Simulation summary

With MACE-MPA-0 (machine-learned potential), we obtain for HfMn3Fe3SiGe5 (P2) (+0.8% biaxial strain in the (100) plane) a mean atomic volume of 13.9 Å³/atom.
Calculations on NaAgNb<sub>2</sub>O<sub>6</sub> (R3) with WC yield a mean atomic volume of 12.1 Å³/atom.